Within r²SCAN+U and HSE06, Sr3LaMnCrO8 [Amm2] is found to have an electronic part of the relative permittivity (ε_el) of 4.56, an ionic dielectric constant of 14.9, an index of refraction (n) of 2.13, a double refraction of 0.016, a reflectivity below the band gap of 0.131 and an electronic part of the polarisability (α_el) of 23.7 Å³ per formula unit.
Within hybrid DFT (HSE06), NaP [P2_12_12_1, No. 19] is found to have an electronic part of the relative permittivity (ε_el) of 6.64, an index of refraction (n) of 2.58, a double refraction of 0.509, a reflectivity below the band gap of 0.194 and an electronic part of the polarisability (α_el) of 6.63 Å³ per formula unit.
AgFeCr2O8 [P-3m1, No. 164] was studied in hybrid DFT (HSE06), where its electronic part of the relative permittivity (ε_el) equals 4.53, its index of refraction (n) equals 2.13, its double refraction equals 0.246, its reflectivity below the band gap equals 0.130 and its electronic part of the polarisability (α_el) equals 21.2 Å³ per formula unit.
Ca6PtO8 [Fm-3m] was studied in hybrid DFT (HSE06), where its electronic part of the relative permittivity (ε_el) equals 3.50, its index of refraction (n) equals 1.87, its double refraction equals 0.000, its reflectivity below the band gap equals 0.092 and its electronic part of the polarisability (α_el) equals 22.9 Å³ per formula unit.